Computed values

compound, symmetry, method, result, experimental value
ordered CdTe0.5Se0.5, "P-4m2, tetragonal", PET-OMAD-S (machine-learned potential), "shear modulus (VRH average) 13.66 GPa; Young's modulus (Voigt–Reuss–Hill average) 37.21 GPa; max. Γ phonon freq. (computed cell) 172.6 cm⁻¹; CdTe–CdSe mixing energy (F-43m endmembers as reference) 14.38 meV/atom; Poisson's ratio (Voigt–Reuss–Hill average) 0.362; speed of sound (longitudinal, polycrystalline) 3.311 km/s", -
MoNb, "Pm-3m, cubic", PET-OMAD-S (machine-learned potential), "shear modulus (VRH average) 56.79 GPa; Young's modulus (Voigt–Reuss–Hill average) 155.7 GPa; Poisson's ratio (Voigt–Reuss–Hill average) 0.371; speed of sound (longitudinal, polycrystalline) 5.365 km/s; aggregate shear-wave velocity V_S 2.429 km/s; Debye temperature Θ_D from the average sound velocity 321.6 K", "Nb0.5Mo0.5 (alloy, bcc, Im-3m): Debye temperature 380 K (calorimetric)"